Within r2SCAN+rVV10, Ge5Li12Mg4Pd5Te3 in R3m, rhombohedral is found to have a volume of 16.9 Å^3/atom.

Within r2SCAN, GdNi2RuSb3Zr2 in P3m1, trigonal is found to have a density of 8.30 g/cm3, an E_hull (compound itself excluded from the hull) of 13 meV/atom and a cohesive energy of 5.16 eV atom⁻¹.